Computed values

compound	space group	method	remark	energy of mixing ΔE_mix (reference states: Sr2SbBr and Sr2AsBr, both in space group R-3m) [meV atom⁻¹]
Sr6Sb2AsBr3	C2/m	hybrid DFT (HSE06)	doubtful: it includes the strain energy of another functional's geometry	2.678